Computed values

1. Cu3Mo3AsS3 (R-3), carriers: holes, per-atom: 0.1: DFT-r2SCAN superconducting temperature with 0.1 holes per atom in r2SCAN 9.7 K, superconducting temperature by anisotropic theory with 0.1 holes per atom in r2SCAN 9.9 K, electron-phonon coupling λ with 0.1 holes per atom in r2SCAN 0.85, logarithmic mean energy of the phonons that couple with 0.1 holes per atom in r2SCAN 16.2 meV
2. Ge2Te3 (#148), carriers: holes, per-atom: 0.1: DFT-r2SCAN superconducting temperature with 0.1 holes per atom in r2SCAN 2.3 K, superconducting temperature by anisotropic theory with 0.1 holes per atom in r2SCAN 2.5 K, electron-phonon coupling λ with 0.1 holes per atom in r2SCAN 0.84, logarithmic mean energy of the phonons that couple with 0.1 holes per atom in r2SCAN 4.4 meV
3. AgGaSi2P4 (#82), carriers: holes, per-atom: 0.1: DFT-r2SCAN superconducting temperature with 0.1 holes per atom in r2SCAN 8.1 K, superconducting temperature by anisotropic theory with 0.1 holes per atom in r2SCAN 8.3 K, electron-phonon coupling λ with 0.1 holes per atom in r2SCAN 0.85, logarithmic mean energy of the phonons that couple with 0.1 holes per atom in r2SCAN 14.5 meV
4. Ge2Sb2TeSe2S2 (P-3m1), carriers: holes, per-atom: 0.1: DFT-r2SCAN (remark: the doped crystal may be unstable) superconducting temperature with 0.1 holes per atom in r2SCAN 21.5 K, superconducting temperature by anisotropic theory with 0.1 holes per atom in r2SCAN 21.3 K, electron-phonon coupling λ with 0.1 holes per atom in r2SCAN 2.29, logarithmic mean energy of the phonons that couple with 0.1 holes per atom in r2SCAN 9.6 meV
5. KHg2NbMo2Te3Se3 (#157), carriers: holes, per-atom: 0.1: DFT-r2SCAN superconducting temperature with 0.1 holes per atom in r2SCAN 9.5 K, superconducting temperature by anisotropic theory with 0.1 holes per atom in r2SCAN 9.9 K, electron-phonon coupling λ with 0.1 holes per atom in r2SCAN 1.04, logarithmic mean energy of the phonons that couple with 0.1 holes per atom in r2SCAN 11.0 meV
6. Li4Be2As2S (#164), carriers: holes, per-atom: 0.1: DFT-r2SCAN superconducting temperature with 0.1 holes per atom in r2SCAN 12.7 K, superconducting temperature by anisotropic theory with 0.1 holes per atom in r2SCAN 12.8 K, electron-phonon coupling λ with 0.1 holes per atom in r2SCAN 1.03, logarithmic mean energy of the phonons that couple with 0.1 holes per atom in r2SCAN 15.1 meV
7. Bi2S3 (#166), carriers: holes, per-atom: 0.1: DFT-r2SCAN superconducting temperature with 0.1 holes per atom in r2SCAN 5.5 K, superconducting temperature by anisotropic theory with 0.1 holes per atom in r2SCAN 6.0 K, electron-phonon coupling λ with 0.1 holes per atom in r2SCAN 0.77, logarithmic mean energy of the phonons that couple with 0.1 holes per atom in r2SCAN 11.4 meV
8. MgSi4C4 (P-3m1), carriers: holes, per-atom: 0.1: DFT-r2SCAN superconducting temperature with 0.1 holes per atom in r2SCAN 0.8 K, superconducting temperature by anisotropic theory with 0.1 holes per atom in r2SCAN 0.9 K, electron-phonon coupling λ with 0.1 holes per atom in r2SCAN 0.35, logarithmic mean energy of the phonons that couple with 0.1 holes per atom in r2SCAN 41.3 meV
9. Sr4PbTe5 (#166), carriers: holes, per-atom: 0.1: DFT-r2SCAN superconducting temperature with 0.1 holes per atom in r2SCAN 0.0 K, superconducting temperature by anisotropic theory with 0.1 holes per atom in r2SCAN 0.4 K, electron-phonon coupling λ with 0.1 holes per atom in r2SCAN 0.33, logarithmic mean energy of the phonons that couple with 0.1 holes per atom in r2SCAN 7.4 meV
10. LiAgB2S4 (#82), carriers: holes, per-atom: 0.1: DFT-r2SCAN superconducting temperature with 0.1 holes per atom in r2SCAN 1.0 K, superconducting temperature by anisotropic theory with 0.1 holes per atom in r2SCAN 1.1 K, electron-phonon coupling λ with 0.1 holes per atom in r2SCAN 0.50, logarithmic mean energy of the phonons that couple with 0.1 holes per atom in r2SCAN 9.3 meV
11. Ca6BiSbN2 (#225), carriers: holes, per-atom: 0.1: DFT-r2SCAN superconducting temperature with 0.1 holes per atom in r2SCAN 0.0 K, superconducting temperature by anisotropic theory with 0.1 holes per atom in r2SCAN 0.0 K, electron-phonon coupling λ with 0.1 holes per atom in r2SCAN 0.17, logarithmic mean energy of the phonons that couple with 0.1 holes per atom in r2SCAN 23.2 meV
12. MgGaSiAs3 (#9), carriers: holes, per-atom: 0.1: DFT-r2SCAN superconducting temperature with 0.1 holes per atom in r2SCAN 1.5 K, superconducting temperature by anisotropic theory with 0.1 holes per atom in r2SCAN 1.5 K, electron-phonon coupling λ with 0.1 holes per atom in r2SCAN 0.52, logarithmic mean energy of the phonons that couple with 0.1 holes per atom in r2SCAN 11.4 meV
13. MoSe2 (#194), carriers: holes, per-atom: 0.1: DFT-r2SCAN superconducting temperature with 0.1 holes per atom in r2SCAN 4.2 K, superconducting temperature by anisotropic theory with 0.1 holes per atom in r2SCAN 5.6 K, electron-phonon coupling λ with 0.1 holes per atom in r2SCAN 0.60, logarithmic mean energy of the phonons that couple with 0.1 holes per atom in r2SCAN 17.3 meV
14. Cu6HfWTe8 (#216), carriers: holes, per-atom: 0.1: DFT-r2SCAN superconducting temperature with 0.1 holes per atom in r2SCAN 2.6 K, superconducting temperature by anisotropic theory with 0.1 holes per atom in r2SCAN 3.0 K, electron-phonon coupling λ with 0.1 holes per atom in r2SCAN 0.62, logarithmic mean energy of the phonons that couple with 0.1 holes per atom in r2SCAN 9.8 meV
15. ScHSe (P-6m2), carriers: holes, per-atom: 0.1: DFT-r2SCAN superconducting temperature with 0.1 holes per atom in r2SCAN 13.5 K, superconducting temperature by anisotropic theory with 0.1 holes per atom in r2SCAN 14.3 K, electron-phonon coupling λ with 0.1 holes per atom in r2SCAN 0.79, logarithmic mean energy of the phonons that couple with 0.1 holes per atom in r2SCAN 27.9 meV
16. AgGaGeSiP4 (I-4), carriers: holes, per-atom: 0.1: DFT-r2SCAN superconducting temperature with 0.1 holes per atom in r2SCAN 7.8 K, superconducting temperature by anisotropic theory with 0.1 holes per atom in r2SCAN 8.4 K, electron-phonon coupling λ with 0.1 holes per atom in r2SCAN 0.83, logarithmic mean energy of the phonons that couple with 0.1 holes per atom in r2SCAN 14.4 meV